Computed values

LAK on r2SCAN geometries predicts that an O atom (bonded to 2 Ga and 1 Zn; 3.69 Å from the defect) at an O vacancy (charge 0; the missing O was bonded to 1 In, 1 Ga and 1 Zn; nearest metals Zn at 1.7 Å, In at 2.0 Å, Ga at 2.6 Å, Zn at 3.2 Å and Ga at 3.6 Å) in amorphous In-Ga-Zn oxide (In:Ga:Zn = 1:3:2) (remark: such values missed their lab check; a learned potential made the glass) has a NQCC C_Q for ¹⁷O of 5.20 MHz.